Sr11Mg2Si10 in C2/m
functional: DFT (r2SCAN)
shear modulus: 33.8 GPa
Young's modulus: 80.7 GPa
Poisson ratio: 0.19
density: 3.33 g/cm³
hydrostatic bulk modulus: 43.6 GPa
universal anisotropy index: 0.11

RbBiTi2O6 in C2/c
functional: DFT (r2SCAN)
electrons per atom (filled shells, Rb 4p): 6.0
band centre from the valence band top (filled shells, Rb 4p): -8.49 eV
electrons per atom (filled shells, Bi 6s): 1.6
band centre from the valence band top (filled shells, Bi 6s): -7.52 eV
electrons per atom (filled shells, Bi 6p): 1.3
band centre from the valence band top (filled shells, Bi 6p): -3.04 eV

K2F3 in Imma
functional: DFT (r2SCAN)
distance to the next valence band of its spin: 0.00 eV
distance to the valence top of the other spin: 0.00 eV

ScMgIr in P-62m, 193Ir Mössbauer spectrum
functional: DFT (r2SCAN)
mean isomer shift against Ir metal: 2.20 mm/s

Rb2AmO4 in I4/mmm
functional: DFT (r2SCAN)
volume: 18.6 Å³/atom

Au4Si in C2221
functional: DFT (r2SCAN)
mean interband ε2 from 800 to 2500 nm: 38

Hf4C2Se in R-3m
functional: DFT (r2SCAN)
states at the Fermi level per eV per atom of its element (Hf 5d): 0.39
states at the Fermi level per eV per atom of its element (C 2p): 0.075
states at the Fermi level per eV per atom of its element (Se 4p): 0.039

Ca4FeAl5Si6O24(OH)2 in Pm
functional: r2SCAN+U
theoretical least direct gap: 2.79 eV

HgZn3(CO3)4 in R32
functional: hybrid DFT (HSE06)
theoretical least direct gap: 4.54 eV
theoretical band gap with spin-orbit coupling: 3.98 eV
theoretical least direct gap with spin-orbit coupling: 4.54 eV

Cu2MgO4 in Imma
functional: DFT (r2SCAN)
mean Bader basin volume (Cu): 8.6 Å³
mean Bader basin volume (Mg): 4.3 Å³
mean Bader basin volume (O): 11.9 Å³

CeSiBO5 in P31
functional: r2SCAN+U
magnetisation: 0.13 T

Mg2Co3O8 in P-1
functional: r2SCAN+U
volume: 9.7 Å³/atom